Within HSE06-D3(BJ)//r²SCAN+rVV10, the reaction Hhfac → hfac* + H* (by O-H scission, opening one of the surface's Si-N bonds; Hhfac = hexafluoroacetylacetone (enol)) on amorphous Si3N4 with surface densities of 4.3 NH2 and 4.3 NH per nm² (in-plane cell area 1.16 nm²) (remark: r2SCAN+rVV10 missed its lab check on barriers; its edge-sharing tetrahedra may be unusually reactive; one patch of a glass that a learned potential made; the slab has a lower form) is found to have a transition-state energy relative to the adsorbed state of 0.19 eV, a ΔETS (vs. separated reactants) of -0.57 eV and a largest on-path barrier, referenced to a local minimum along the path of 0.51 eV. Within ωB97M-V//r²SCAN+rVV10, the etch step (*O)3SiF + HF(g) + H2O(g) → (*O)2SiF2 + *OH + H2O(g) (HF breaking the Si-O back bond, with H2O as the proton's relay) on α-quartz SiO2(10-10) with 7.6 vicinal silanols per nm² (1.31 nm² slab cell) (remark: r2SCAN+rVV10 missed its lab check on barriers; a higher saddle may lie on the way; a lower path may exist; the reference surface relaxed to a lower form) is found to have an intrinsic barrier from the adsorbed state of 1.69 eV, an apparent activation barrier relative to the separated reactants of 0.43 eV and a transition-state energy relative to the adsorbed products of 0.81 eV. The etch step (*Si)(*SiH)SiF2 + H2O(g) → (*Si)SiF2(OH) + *SiH2 (H2O breaking the Si-Si chain bond; once the site has reacted with 1 HF) on Si(110) with a full layer of H, one on each top Si atom (1.25 nm² slab cell) was studied in r²SCAN+rVV10 (remark: this method missed its lab check on barriers), where its intrinsic barrier from the adsorbed state equals 1.22 eV, its apparent activation barrier relative to the separated reactants equals 0.98 eV and its activation energy of the reverse reaction equals 1.19 eV. Within r²SCAN+rVV10, the reaction O-H* + MoOCl4 → O-MoOCl3* + HCl (first ligand exchange) on hydroxylated alpha-Al2O3 (0001) surface with 15.3 bridging OH groups per square nanometre (in-plane supercell area 1.37 nm²) (remark: this method missed its lab check on barriers; a lower path may exist) is found to have an activation barrier from an intermediate of 0.48 eV, a relative energy of the transition state (zero = separated reactants) of -0.40 eV, a reverse reaction barrier measured from an intermediate of 0.73 eV and an effective energy barrier including the desorption step (largest climb from any state to any later state) of 0.92 eV. Within optB88-vdW//r²SCAN+rVV10, the reaction Ge-H* + SiH2Cl2 → Ge-SiH2Cl* + HCl on Ge(100)-(2×1):H with one H per dimer atom (in-plane cell area 1.28 nm²) (remark: r2SCAN+rVV10 missed its lab check on barriers) is found to have a transition-state energy relative to the adsorbed state of 1.56 eV and a ΔETS (vs. separated reactants) of 1.19 eV. Within HSE06-D3(BJ)//r²SCAN+rVV10, the reaction Si2H6(g) → Si2H5* + H* (dissociative adsorption; Si2H5 goes to the Ge atom and H to the Si atom) at the two atoms of one dimer (bare Si and bare Ge) on clean Si(001)-(2×1) surface (in-plane supercell area 2.36 nm²) (remark: r2SCAN+rVV10 missed its lab check on barriers) is found to have a forward reaction barrier from the adsorbed state of 0.40 eV, a relative energy of the transition state (zero = separated reactants) of -0.48 eV, an activation energy of the reverse reaction of 1.90 eV and an overall reaction barrier, maximum energy rise from any state to a subsequent state of 0.40 eV.